DFT results

We ran r²SCAN on an O atom (bonded to 3 Ga; 3.58 Å from the defect) at an O vacancy holding one H (charge +1; as H on metal; the missing O was bonded to 3 Ga; nearest metals Ga at 1.6 Å, Ga at 1.9 Å, Ga at 3.0 Å, Ga at 3.2 Å and Ga at 3.6 Å) in amorphous GaZnO_x (Ga/Zn = 5/1) (remark: not checked against measurements; a learned potential made the glass; includes a lasting rearrangement of the glass; without the cell's charged background, about 0.2 eV higher per unit of positive charge; with the core hole its sign may differ) and found that its O 1s BE shift (initial state only) vs. mean O BE of the defect-free film is -0.30 eV and its change in the atom's initial-state O 1s binding energy on introducing the defect is 0.18 eV.

When the reaction Si2H5* + H* → SiH2* + SiH4(g) (elimination from an adsorbed fragment; the group's SiH3 leaves with the other site's H) at two bonded surface atoms (Ge-Si2H5 and Ge-H) on Ge(110) surface with its remaining dangling bonds terminated by H (1.36 nm² cell) is calculated with HSE06-D3(BJ)//r²SCAN+rVV10 (remark: not checked against measurements; other bonds change too), the energy change of reaction, final state = separated products is 1.79 eV, the surface reaction energy excluding product desorption is 1.53 eV and the E_des (product) is 0.26 eV.

When a Pd interstitial defect in rhombohedral perovskite LAO (in the growth that favours it most, with chemical potentials relative to the elements of 0 eV for Pd) is calculated with r²SCAN with HSE06 band edges (remark: a lower state may be missing; not checked against measurements), the defect formation energy of the +2 charge state for E_F at the valence band edge is 1.39 eV, the defect formation energy of the +1 charge state for E_F at the valence band edge is 4.20 eV, the defect formation energy of the 0 charge state for E_F at the valence band edge is 7.75 eV and the midgap formation energy is 6.71 eV.

When the reaction AlH3(N(CH3)3)* → AlH3* + N(CH3)3* on Al/Sc-terminated Al3Sc(111) precovered with 2.5 Me-amd per nm² (2.03 nm² cell, Me-amd: N,N'-dimethylacetamidinate) is calculated with harmonic transition-state theory on r²SCAN+rVV10//rev-vdW-DF2 (remark: the same calculation in rev-vdW-DF2 missed its lab check on clean surfaces' barriers; the layer rearranges into a higher form than its reference, and a lower one may exist; only an estimate, as no saddle converged; may be too fast, as any rise to the separated fragments isn't counted), the base-10 logarithm of the reaction probability per incident gas molecule at 300 °C, if not blocked by the layer is 0.0.